Simulation summary

rev-vdW-DF2 run on the reaction HCl* → Cl* + H* on Ru/Si-terminated CsCl-type RuSi(110) precovered with 8.2 Cl per nm², 0.97 nm² cell (remark: the layer has a lower arrangement that the search missed; the surface itself rearranges; the layer rearranges into a higher form than its reference, and a lower one may exist; the search may have missed a lower arrangement of the layer) finished: Cl–H distance in the transition state, breaking bond = 1.59 Å, abs(ν_imag) at the TS, rigid slab = 747 cm^-1, net QTAIM charge on the adsorbate in the transition state = -0.18 e, zero-point energy contribution to the forward activation barrier = -0.09 eV